Computed values

Within rev-vdW-DF2, trigonal WMo₃SeTe₇ [P3m1] (under biaxial strain of +1.5% in the (0001) plane, other dimensions fixed) (remark: doubtful: the gap is so narrow that the bands may be inverted) is found to have a mh* (harmonic average over directions) of 1.174 m0.
BiTe [P63/mmc] (started as wurtzite) was studied in GFN1-xTB (tight binding), where its energy difference ΔE with respect to the P3̄m1 phase equals 481.2 meV/atom.
Experimentally, CaSb2O6 (P-31m) has a band gap of 3.6 eV (layered structure). Within HSE06@PBE, rosiaite-type calcium metaantimonate is found to have a calculated Eg of 4.41 eV.
Within PBE, monoclinic YAl₃O₆ [C2/m] (under biaxial strain of +1.5% in the (001) plane) is found to have a mean atomic volume of 11.9 Å³/atom.